DFT results

Q: What does r²SCAN+rVV10 give for TlCu2Te2 (space group I4/mmm, No. 139)?
A: The total magnetic moment per atom is 0.00 μB per atom.

Q: What does G₀W₀@r²SCAN give for GeSi2O6 (space group P32, No. 145)?
A: The minimum direct band gap E_g (G0W0 on r2SCAN) is 8.33 eV and the difference between the direct and fundamental band gaps (G0W0 from r2SCAN) is 0.00 eV.

Q: What does r2SCAN give for YScFe4 (space group F-43m, No. 216)?
A: The mean atomic volume is 15.6 Å3/atom.

Q: What does DD-r²SCANH with spin-orbit coupling give for RbGeBr3 (space group R3m)?
A: The computed VBM–CBM gap is 1.61 eV.
Measurements on RbGeBr3 (perovskite) find a band gap of 2.74 eV.

Q: What does r²SCAN+U+rVV10 give for MnTaF8 (space group Cmmm, No. 65)?
A: The mean atomic volume is 12.2 Å3/atom.

Task: estimate the r2SCAN result for K2C3O7 (space group C2).
Answer: E_form -1.60 eV atom⁻¹

Task: estimate the PBEsol+DMFT at 600 K with a fixed double counting result for Ti2Ni2Sn (space group P42/mnm, No. 136).
Answer: proportion of states on the magnetic ions at the poorer edge of the DMFT band gap, defined as 0 if the gap is absent or set by a broad band 0.0 %

Q: What does HSE06 give for CuMnSI (space group Cc, No. 9)?
A: The computed direct band gap is 2.97 eV and the ρ is 4.49 g/cm3.

Q: What does PBEsol give for Er3Ni2Al2Si2 (space group Amm2, No. 38)?
A: The ρ is 7.81 g/cm3 and the DOS at the Fermi level is 0.35 per eV per atom.

Task: estimate the r²SCAN+rVV10 result for CoO(OH) (space group Pna21).
Answer: E_form -1.28 eV atom⁻¹

Q: What does r2SCAN give for LaNi2Al2 (space group I4/mmm, No. 139)?
A: The ρ is 5.72 g/cm3, the cohesive energy is 4.56 eV atom⁻¹ and the DOS at the Fermi level is 0.88 per eV per atom.

Q: What does a study of an altermagnet's splitting in HSE06 (with r²SCAN's k-mesh correction) give for CuPdF4 (space group Cc, No. 9) (remark: from a coarse k-mesh)?
A: The average altermagnetic spin splitting (HSE06) is 0.072 eV.

Q: What does PBE give for KNaSr2Bi2 (space group I-42d)?
A: The total magnetic moment per atom is 0.00 μB per atom.

Task: estimate the r2SCAN result for BaHf(BO3)2 (space group R-3).
Answer: ρ 5.53 g/cm3, energy relative to competing phases -38 meV per atom and cohesive energy 6.99 eV atom⁻¹

Task: estimate the rev-vdW-DF2 result for YHF2 (space group P63/mmc, No. 194).
Answer: computed VBM–CBM gap 4.95 eV

Q: What does PBE give for RbSrSb (space group P4/nmm, No. 129)?
A: The total magnetic moment per atom is 0.00 μB per atom.